At the transition-state theory on r2SCAN+rVV10 level, the reaction Ca-O + H2 → Ca-H + H-O of one molecule with one Ca-O bond in CaMgSi<sub>2</sub>O<sub>6</sub> (amorphous) (typical site, 2.47 Å Ca–O bond between the attacked Ca (bonded to 5 O) and the leaving O (bonded to 1 Si, 2 Mg and 1 Ca, at 92°, 97° and 117° to the bond)) (remark: not checked against measurements; a learned potential made the glass; other bonds change too; the search is unsure in glasses with a metal; rough, as the saddle's unstable mode wasn't resolved; includes a lasting rearrangement of the glass; no tunnelling or back reaction) shows a log₁₀ of the pseudo-first-order rate constant per bond in s⁻¹, in equilibrium with gas at 1 bar and 400 °C of -14.7 and a log₁₀ of the pseudo-first-order rate constant per bond in s⁻¹, in equilibrium with gas at 1 bar and 900 °C of -5.7.
According to transition-state theory on r2SCAN+rVV10, the reaction Si-O + H2S → Si-SH + H-O of one molecule with one Si-O bond in Si<sub>2</sub>N<sub>2</sub>O (amorphous) (attack at the Si of one SiO1N3 unit, 1.64 Å bond taken as typical, leaving O shared by 2 Si with a bridging angle of 133°) (remark: not checked against measurements; a learned potential made the glass; other bonds change too; the attacked bond doesn't fully break; no tunnelling or back reaction) has a log₁₀ of the pseudo-first-order rate constant per bond in s⁻¹, in equilibrium with gas at 1 bar and 400 °C of -24.8 and a log₁₀ of the pseudo-first-order rate constant per bond in s⁻¹, in equilibrium with gas at 1 bar and 900 °C of -12.2.
At the transition-state theory on r2SCAN+rVV10 level, the reaction Se-Se + HCl → Se-Cl + H-Se of one molecule with one Se-Se bond in GeSe<sub>2</sub> (amorphous) (at one 2.34 Å bond picked for a low transition state and for a low product, with the attacked Se bonded to 1 Se and 1 Ge, and the leaving Se to 1 Se and 1 Ge at an angle of 101° to the bond) (remark: not checked against measurements; a learned potential made the glass; other bonds change too; the highest of 2 saddles; the attacked bond doesn't fully break; counted from a lower form of the glass; no tunnelling or back reaction) shows a log₁₀ of the pseudo-first-order rate constant per bond in s⁻¹, in equilibrium with gas at 1 bar and 400 °C of -1.1 and a log₁₀ of the pseudo-first-order rate constant per bond in s⁻¹, in equilibrium with gas at 1 bar and 900 °C of 2.2.
At the transition-state theory on r2SCAN+rVV10 level, the reaction As-Se + HCl → As-Cl + H-Se of one molecule with one As-Se bond in As<sub>2</sub>Se<sub>3</sub> (amorphous) (at one 2.4 Å bond picked as typical, with the attacked As bonded to 3 Se, and the leaving Se to 1 Se and 1 As at an angle of 97° to the bond) (remark: not checked against measurements; a learned potential made the glass; other bonds change too; may be several orders of magnitude too high; the highest of 2 saddles; includes a lasting rearrangement of the glass; no tunnelling or back reaction) shows a log₁₀ of the pseudo-first-order rate constant per bond in s⁻¹, in equilibrium with gas at 1 bar and 25 °C of -9.5.